Simulation summary

| compound | space group | system | method | remark | result |
|---|---|---|---|---|---|
| Ti3Al | Pm-3n | Hg substituting for Al, 1 in 8 | DFT (r2SCAN) | - | density of states within about 0.4 eV of the Fermi level 1.315 states/eV per atom |
| hexagonal Cd₃S₂Te | P6₃mc | neutral Cd on the Te site, 48-atom cell | MS1 | doubtful | net spin moment of the cell 0.247 μB; largest spin moment on one atom 0.022 μB |
| monoclinic SrBi₂O₄ | C2/m | Cd-for-Bi substitution (site 1 of 2), 1 in 8 | SCAN+rVV10 | - | net spin moment of the cell 1 μB; largest spin moment on one atom 0.508 μB |
| Pb4SSe3 | C2/m | - | SCAN | doubtful: it includes the strain energy of another functional's geometry | formation energy -0.61 eV per atom |
| monoclinic BaWO₄ (barium tungstate) | P2₁/m | (001) surface plane, 21.8 Å film | DFT (PBEsol) | - | surface energy 0.31 J/m² |
| tetragonal MnFe₂Pt₂Ni₅ | P4mm | - | DFT (PBEsol) | - | lattice constant a 2.608 Å; lattice constant c 17.46 Å |
| rhombohedral Sc₂ZnAl₃ | R3̄m | Lu-for-Sc substitution, 1 in 8 | PET-MAD-S 1.6 (machine-learned potential) | - | substitution energy 0.17 eV |
| monoclinic BaCuSn | C2/m | (110) surface plane, 16.6 Å film | optPBE-vdW | - | surface energy 0.78 J/m² |
| MgSc3Pd2 | P4/mmm | - | MACE-MPA-0 (machine-learned potential) | - | shear modulus (Hill average) 26.14 GPa; Young's modulus (Hill average) 69.17 GPa; elastic constant C11 105.2 GPa; elastic constant C12 67.17 GPa; elastic constant C13 53.01 GPa; elastic constant C33 64.05 GPa |
| hexagonal SnZnSe₂ | P6₃mc | - | DFT-LDA | - | hole mass (harmonic mean over directions) 0.354 m_e |
| RbCo₃O₆ | - | (010)-oriented film, about 13 Å thick (on the ordered crystal's own axes) | HSE12 | - | magnetic moment 0.35 μB per atom |
| orthorhombic Cs₃ReO₄ | Imm2 | Ru-for-Re substitution, 1 in 4 | hybrid DFT (HSE06) | - | theoretical widest gap near the Fermi level 2.075 eV; theoretical gap between filled and empty levels 2.075 eV; net spin moment of the cell 1 μB; largest spin moment on one atom 0.532 μB |
| orthorhombic ordered In₀.₃₇₅Ga₀.₆₂₅As | Fmm2 | neutral Ga on the In site (site 2 of 2), 32-atom cell | DFT (r2SCAN) | - | mean outward shift of the defect site's first shell of neighbours -0.127 Å; largest shift of a host atom 0.137 Å |
| hexagonal MgCN₂ (magnesium cyanamide) | P6₃/mmc | - | DFT-LDA | - | theoretical widest gap near the Fermi level 3.663 eV; theoretical gap between filled and empty levels 3.663 eV |
| Heusler YPd₂Sn | - | (110) surface plane, 7.1 Å film | DFT (PBEsol) | - | density of states within about 0.2 eV of the Fermi level 0.398 states/eV per atom |
| Zr3O | R-3c | Nb substituting for Zr, 1 in 24 | DFT (r2SCAN) | - | lattice constant a 5.649 Å; lattice constant c 15.54 Å; mean distance from the doped site to its 2 nearest neighbours 2.220 Å; change in volume per atom -0.803 % |